Calculated properties

Task: estimate the HSE06 result for ZrAlB4 (space group #51) (2/2 superlattice).
Answer: volume 9.3 A^3/atom

Task: estimate the HSE06 result for Cd3ZnS3Te (space group #6) ((010)-plane biaxial strain: +1%).
Answer: volume 26.5 A^3/atom

Q: What does PBEsol give for Sr2N2Cl (space group C2/c) (-1% biaxial strain in the (001) plane)?
A: The volume is 19.0 A^3/atom.

Q: What does PBEsol give for Be5STe4 (space group Imm2)?
A: The volume is 20.3 A^3/atom.

Q: What does vdW-DF2 give for Hf3NbRh2 (space group P4/mmm)?
A: The volume is 19.4 A^3/atom.

Task: estimate the TM result for TlTaF6 (space group R-3).
Answer: volume 25.6 A^3/atom

Q: What does vdW-DF3-opt1 give for Ba2Sr2ZnCd (space group #38)?
A: The volume is 39.0 A^3/atom.

Q: What does PBEsol give for Ti3Zn2NiInAl2 (space group #38)?
A: The volume is 15.2 A^3/atom.